When HfBr₄ adsorbate on the clean (110) surface of molybdenum (coverage 0.89 per nm², intact) is calculated with r2SCAN+rVV10 (remark: partly dissociated, with a bond stretched by over 18%), the shortest bond from adsorbate Hf to surface Mo is 2.74 Å, the shortest bond from adsorbate Br to surface Mo is 2.69 Å and the largest Br-Hf bond length change upon adsorption is 0.526 Å.
We ran r2SCAN+rVV10 on Hf(NEtMe)4 adsorbed on bare β-Mo2N(001) (coverage 0.69 per nm², intact) (remark: the surface is metastable, as it has a lower form) and found that its shortest bond from adsorbate Hf to surface Mo is 2.94 Å, its shortest bond from adsorbate N to surface Mo is 2.23 Å, its largest Hf-N bond length change upon adsorption is 0.172 Å, its largest C-N bond length change upon adsorption is 0.031 Å and its largest C-H bond length change upon adsorption is 0.022 Å.